harmonic transition-state theory on r2SCAN+rVV10//rev-vdW-DF2 gives the reaction MoCp(CO)2(NO)* → MoCp(CO)(NO)* + CO* on Mo(110) precovered with 6.8 O per nm² (1.75 nm² cell) (remark: the same calculation in rev-vdW-DF2 missed its lab check on clean surfaces' barriers; an adsorbed state may be short-lived; the barrier may be too high, as the path starts above the reactants' lowest state; may be too fast, as any rise to the separated fragments isn't counted) a lg(k_fwd/s⁻¹) at 200 °C of 4.6, a lg(k_fwd/s⁻¹) at 300 °C of 6.2 and a lg(k_fwd/s⁻¹) at 400 °C of 7.3. harmonic transition-state theory on optB88-vdW//rev-vdW-DF2 predicts that the reaction AlI3* → AlI2* + I* on Al/Rh-terminated RhAl(110) precovered with 15.8 Rh per nm² (1.01 nm² cell) (remark: the same calculation in rev-vdW-DF2 missed its lab check on clean surfaces' barriers; the surface itself rearranges; a bond is so stretched that an adsorbate may be little more than its pieces; an adsorbed state may be short-lived; it may split as it lands; a ligand has nearly left the adsorbed molecule; may be too fast, as any rise to the separated fragments isn't counted) has a lg(k_fwd/s⁻¹) at 200 °C of 9.7, a lg(k_fwd/s⁻¹) at 300 °C of 10.2 and a lg(k_fwd/s⁻¹) at 400 °C of 10.5. harmonic transition-state theory on rev-vdW-DF2 gives the reaction TiF4* → TiF3* + F* on Al-terminated γ-TiAl(110) precovered with 17.5 Al per nm² (1.37 nm² cell) (remark: this method missed its lab check on clean surfaces' barriers; the saddle has no imaginary mode on a rigid slab; may be too fast, as any rise to the separated fragments isn't counted) a lg(k_fwd/s⁻¹) at 200 °C of 6.0, a lg(k_fwd/s⁻¹) at 300 °C of 7.3, a lg(k_fwd/s⁻¹) at 400 °C of 8.3 and a log10 of the fraction of gas-phase collisions with the surface that lead to reaction at 300 °C of 0.0. harmonic transition-state theory on r2SCAN+rVV10//rev-vdW-DF2 gives CCHCHCHCO(ads) → CCHCHCHC(ads) + O(ads) on the Pt(111) surface (remark: the same calculation in rev-vdW-DF2 missed its lab check on barriers) a lg(k_fwd/s⁻¹) at 200 °C of -11.8, a lg(k_fwd/s⁻¹) at 300 °C of -7.4, a lg(k_fwd/s⁻¹) at 400 °C of -4.3 and a log10(k_rev/s⁻¹) at 300 °C, per site at unit coverages of -3.3. harmonic transition-state theory on optB88-vdW//rev-vdW-DF2 predicts that CH3NH2* dissociation to CH2NH2* + H* on the RuAl(110) surface exposing both Al and Ru (remark: the same calculation in rev-vdW-DF2 missed its lab check on barriers) has a lg(k_fwd/s⁻¹) at 200 °C of 5.4, a lg(k_fwd/s⁻¹) at 300 °C of 6.6, a lg(k_fwd/s⁻¹) at 400 °C of 7.5, a log10(k_rev/s⁻¹) at 300 °C, per site at unit coverages of 5.3 and a log10 of the fraction of gas-phase collisions with the surface that lead to reaction at 300 °C of -0.2. harmonic transition-state theory on rev-vdW-DF2 gives CH3CH(CH2)NH2(ads) → CH2CH(CH2)NH2(ads) + H(ads) on Al-terminated NiAl(100) (remark: this method missed its lab check on barriers) a lg(k_fwd/s⁻¹) at 200 °C of -0.8, a lg(k_fwd/s⁻¹) at 300 °C of 1.5, a lg(k_fwd/s⁻¹) at 400 °C of 3.1 and a log10(k_rev/s⁻¹) at 300 °C, per site at unit coverages of -2.4. harmonic transition-state theory on r2SCAN+rVV10//rev-vdW-DF2 gives SiH2I2* → SiH2I* + I* on the Ni-terminated (100) surface of δ-Ni2Si (b < a < c setting) with 5.7 CO/nm² preadsorbed (1.05 nm² cell) (remark: the same calculation in rev-vdW-DF2 missed its lab check on clean surfaces' barriers; the layer rearranges into a higher form than its reference, and a lower one may exist; it may split as it lands) a lg(k_fwd/s⁻¹) at 200 °C of 7.0, a lg(k_fwd/s⁻¹) at 300 °C of 8.1 and a lg(k_fwd/s⁻¹) at 400 °C of 8.8. harmonic transition-state theory on optB88-vdW//rev-vdW-DF2 predicts that the reaction SiHCl3* → SiCl3* + H* on Si-terminated CoSi2(111) precovered with 3.4 (EtCp) per nm² (1.49 nm² cell) (remark: the same calculation in rev-vdW-DF2 missed its lab check on clean surfaces' barriers; the layer has a lower arrangement that the search missed; the barrier may be too high, as the path starts above the reactants' lowest state; the layer rearranges into a higher form than its reference, and a lower one may exist; the barrier may be too low, as DFT didn't follow the whole path; may be too fast, as any rise to the separated fragments isn't counted) has a lg(k_fwd/s⁻¹) at 200 °C of -10.6, a lg(k_fwd/s⁻¹) at 300 °C of -6.6, a lg(k_fwd/s⁻¹) at 400 °C of -3.8 and a log10 of the reactive sticking coefficient at 300 °C, neglecting site blocking by the layer of -17.9. harmonic transition-state theory on rev-vdW-DF2 predicts that the reaction Rh(C2H4)2(acac)* → Rh(C2H4)(acac)* + C2H4* on Rh(211) precovered with 11.2 H per nm² (1.78 nm² cell, acac: acetylacetonate) (remark: this method missed its lab check on clean surfaces' barriers; DFT didn't follow the whole path; may be too fast, as any rise to the separated fragments isn't counted) has a lg(k_fwd/s⁻¹) at 200 °C of 11.3, a lg(k_fwd/s⁻¹) at 300 °C of 11.6, a lg(k_fwd/s⁻¹) at 400 °C of 11.8 and a log10 of the reactive sticking coefficient at 300 °C, neglecting site blocking by the layer of 0.0. harmonic transition-state theory on optB88-vdW//rev-vdW-DF2 gives the reaction NiCp2* + H* → Ni(Cp)* + CpH* on Al-terminated Ni2Al3(10-11) (remark: the same calculation in rev-vdW-DF2 missed its lab check on barriers; the path may rise further; only an estimate, as no saddle converged) a log10 of the forward rate constant in site⁻¹ s⁻¹ at 200 °C and unit coverages of -6.0, a log10 of the forward rate constant in site⁻¹ s⁻¹ at 300 °C and unit coverages of -2.6, a log10 of the forward rate constant in site⁻¹ s⁻¹ at 400 °C and unit coverages of -0.2 and a log10(k_rev/s⁻¹) at 300 °C, per site at unit coverages of -27.1. harmonic transition-state theory on r2SCAN+rVV10//rev-vdW-DF2 gives the reaction NH* + O* → OH* + N* on Al/Cu-terminated η2-CuAl(001) (axes b < c < a) (remark: the same calculation in rev-vdW-DF2 missed its lab check on barriers) a log10 of the forward rate constant in site⁻¹ s⁻¹ at 200 °C and unit coverages of 0.2, a log10 of the forward rate constant in site⁻¹ s⁻¹ at 300 °C and unit coverages of 2.4, a log10 of the forward rate constant in site⁻¹ s⁻¹ at 400 °C and unit coverages of 3.9 and a log10(k_rev/s⁻¹) at 300 °C, per site at unit coverages of 5.4. harmonic transition-state theory on rev-vdW-DF2 gives the reaction Ru(dmbd)(CO)3* → Ru(CH3C(CH)C(CH2)CH3)(CO)3* + H* on Ru(10-15) precovered with 5.9 O per nm² (1.69 nm² cell, dmbd: 2,3-dimethylbutadiene) (remark: this method missed its lab check on clean surfaces' barriers; the search may have missed a lower arrangement of the layer; may be too fast, as any rise to the separated fragments isn't counted) a lg(k_fwd/s⁻¹) at 200 °C of 1.8, a lg(k_fwd/s⁻¹) at 300 °C of 3.8, a lg(k_fwd/s⁻¹) at 400 °C of 5.3 and a log10 of the reactive sticking coefficient at 300 °C, neglecting site blocking by the layer of 0.0. harmonic transition-state theory on RPBE//rev-vdW-DF2 gives the reaction WH2Cp2* → WHCp2* + H* on W(110) (remark: an adsorbate's ring lies on the surface, and has nearly left its metal; it probably has a faster way to split) a lg(k_fwd/s⁻¹) at 200 °C of 11.7, a lg(k_fwd/s⁻¹) at 300 °C of 12.0, a lg(k_fwd/s⁻¹) at 400 °C of 12.3 and a log10(k_rev/s⁻¹) at 300 °C, per site at unit coverages of 9.2. harmonic transition-state theory on rev-vdW-DF2 gives the reaction TiCp2* → Ti(Cp)* + (Cp)* on Si-terminated TiSi(210) (axes b < c < a) (remark: this method missed its lab check on barriers; the surface itself rearranges; DFT didn't follow the whole path) a lg(k_fwd/s⁻¹) at 200 °C of 5.5, a lg(k_fwd/s⁻¹) at 300 °C of 6.9 and a lg(k_fwd/s⁻¹) at 400 °C of 7.9. harmonic transition-state theory on optB88-vdW//rev-vdW-DF2 gives CH3CHCH2(ads) → CH3CHCH(ads) + H(ads) on the Ir(100) surface (remark: the same calculation in rev-vdW-DF2 missed its lab check on barriers) a lg(k_fwd/s⁻¹) at 200 °C of 9.6, a lg(k_fwd/s⁻¹) at 300 °C of 10.3, a lg(k_fwd/s⁻¹) at 400 °C of 10.7, a log10(k_rev/s⁻¹) at 300 °C, per site at unit coverages of 7.5 and a log10 of the fraction of gas-phase collisions with the surface that lead to reaction at 300 °C of 0.0. harmonic transition-state theory on r2SCAN+rVV10//rev-vdW-DF2 predicts that the reaction Ni(tmeda)Cl2* + O* → Ni(CH3N(CH3)CH2CHN(CH3)CH3)Cl2* + OH* on Ni(111) (tmeda: tetramethylethylenediamine) (remark: the same calculation in rev-vdW-DF2 missed its lab check on barriers; the barrier may be far too high, as the path may not begin at the reactant's lowest pose; only an estimate, as no saddle converged) has a log10 of the forward rate constant in site⁻¹ s⁻¹ at 200 °C and unit coverages of -6.9, a log10 of the forward rate constant in site⁻¹ s⁻¹ at 300 °C and unit coverages of -3.5, a log10 of the forward rate constant in site⁻¹ s⁻¹ at 400 °C and unit coverages of -1.1 and a log10(k_rev/s⁻¹) at 300 °C, per site at unit coverages of -9.2. harmonic transition-state theory on RPBE//rev-vdW-DF2 gives SiICH3(ads) → SiCH3(ads) + I(ads) on tetragonal MoSi2(110) (Mo/Si termination) (remark: the saddle has no imaginary mode on a rigid slab) a lg(k_fwd/s⁻¹) at 200 °C of 12.2, a lg(k_fwd/s⁻¹) at 300 °C of 12.3, a lg(k_fwd/s⁻¹) at 400 °C of 12.3 and a log10(k_rev/s⁻¹) at 300 °C, per site at unit coverages of 6.6. harmonic transition-state theory on rev-vdW-DF2 gives the reaction CH3CHCHC* → CH3CCHC* + H* on Sc/Si-terminated ScSi(010) (axes c < a < b) (remark: this method missed its lab check on barriers) a lg(k_fwd/s⁻¹) at 200 °C of 5.9, a lg(k_fwd/s⁻¹) at 300 °C of 7.1, a lg(k_fwd/s⁻¹) at 400 °C of 7.9 and a log10(k_rev/s⁻¹) at 300 °C, per site at unit coverages of 5.1. harmonic transition-state theory on r2SCAN+rVV10//rev-vdW-DF2 gives the reaction Hf(CH3O)(MeCp)2* → Hf(CH3O)(MeCp)* + (MeCp)* on Hf/N-terminated HfN(100) (remark: the same calculation in rev-vdW-DF2 missed its lab check on barriers; only an estimate, as no saddle converged) a lg(k_fwd/s⁻¹) at 200 °C of 12.2, a lg(k_fwd/s⁻¹) at 300 °C of 12.4, a lg(k_fwd/s⁻¹) at 400 °C of 12.6 and a log10(k_rev/s⁻¹) at 300 °C, per site at unit coverages of 4.8. harmonic transition-state theory on optB88-vdW//rev-vdW-DF2 predicts that the reaction ZrHCl3* → ZrCl3* + H* on Al-terminated D023-ZrAl3(110) (remark: the same calculation in rev-vdW-DF2 missed its lab check on barriers) has a lg(k_fwd/s⁻¹) at 200 °C of 6.2, a lg(k_fwd/s⁻¹) at 300 °C of 7.5, a lg(k_fwd/s⁻¹) at 400 °C of 8.5 and a log10(k_rev/s⁻¹) at 300 °C, per site at unit coverages of 11.6. harmonic transition-state theory on optB88-vdW//rev-vdW-DF2 predicts that Cl transfer to the surface (MoOCl4* → MoOCl3* + Cl*) on the Si-terminated Mo3Si(110) slab with a preadsorbed H layer of 14.8 atoms nm⁻² (1.35 nm² cell) (remark: the same calculation in rev-vdW-DF2 missed its lab check on clean surfaces' barriers; the layer rearranges into a higher form than its reference, and a lower one may exist; it may split as it lands; the saddle has no imaginary mode on a rigid slab; may be too fast, as any rise to the separated fragments isn't counted) has a lg(k_fwd/s⁻¹) at 200 °C of 10.5, a lg(k_fwd/s⁻¹) at 300 °C of 10.9 and a lg(k_fwd/s⁻¹) at 400 °C of 11.2. harmonic transition-state theory on optB88-vdW//rev-vdW-DF2 gives the reaction cyclo[CH2CHCHCHCHCH]* → C6H6* + H* on Si/Ti-terminated C54-TiSi2(131) (axes a < b < c) (remark: the same calculation in rev-vdW-DF2 missed its lab check on barriers) a lg(k_fwd/s⁻¹) at 200 °C of 7.1, a lg(k_fwd/s⁻¹) at 300 °C of 8.2, a lg(k_fwd/s⁻¹) at 400 °C of 9.0 and a log10(k_rev/s⁻¹) at 300 °C, per site at unit coverages of 2.9. harmonic transition-state theory on r2SCAN+rVV10//rev-vdW-DF2 predicts that the reaction Zr(N(CH3)2)3(Cp)* → Zr(N(CH3)2)3* + (Cp)* on Si-terminated ZrSi2(021) (axes c < a < b) (remark: the same calculation in rev-vdW-DF2 missed its lab check on barriers; the path may rise further; only an estimate, as no saddle converged) has a lg(k_fwd/s⁻¹) at 200 °C of 3.5, a lg(k_fwd/s⁻¹) at 300 °C of 5.4, a lg(k_fwd/s⁻¹) at 400 °C of 6.7, a log10(k_rev/s⁻¹) at 300 °C, per site at unit coverages of -0.4 and a log10 of the fraction of gas-phase collisions with the surface that lead to reaction at 300 °C of -2.7.